DFT results

According to PBEsol against the same mixture, BeMnO2 (P-4m2, #115) (compare: mixture) has an E(compound) − E(competing-phase mixture) in PBEsol of 8 meV per atom.

According to PBEsol against the same mixture, MnNiSn (F-43m, #216) (compare: mixture) has an E(compound) − E(competing-phase mixture) in PBEsol of 95 meV per atom.

At the PBEsol against the same mixture level, Pb2LuNbO6 (R3, #146) (compare: mixture) shows an E(compound) − E(competing-phase mixture) in PBEsol of 19 meV per atom.

According to PBEsol against the same mixture, Cs3MoO3 (R-3, #148) (compare: mixture) has an E(compound) − E(competing-phase mixture) in PBEsol of 41 meV per atom.

According to PBEsol against the same mixture, YPd2Bi (Fm-3m, #225) (compare: mixture) has an E(compound) − E(competing-phase mixture) in PBEsol of 78 meV per atom.

According to PBEsol against the same mixture, BaCo12B6 (R-3m, #166) (compare: mixture) has an E(compound) − E(competing-phase mixture) in PBEsol of -127 meV per atom.

At the PBEsol against the same mixture level, Na13Ca2U2P3 (R-3m, #166) (compare: mixture) shows an E(compound) − E(competing-phase mixture) in PBEsol of 48 meV per atom.

At the PBEsol against the same mixture level, YPdAs (P-62m, #189) (compare: mixture) shows an E(compound) − E(competing-phase mixture) in PBEsol of -40 meV per atom.

According to PBEsol against the same mixture, Y2Pt3Si (P-1, #2) (compare: mixture) has an E(compound) − E(competing-phase mixture) in PBEsol of 45 meV per atom.

According to PBEsol against the same mixture, chromium carbodiimide (Cr2(CN2)3) (R-3c, #167) (compare: mixture) has an E(compound) − E(competing-phase mixture) in PBEsol of 118 meV per atom.

At the PBEsol against the same mixture level, Ti6Nb7Mo3Cu2 (P4mm) (compare: mixture) shows an E(compound) − E(competing-phase mixture) in PBEsol of 35 meV per atom.

At the PBEsol against the same mixture level, NbCoAs (Pnma) (compare: mixture) shows an E(compound) − E(competing-phase mixture) in PBEsol of -105 meV per atom.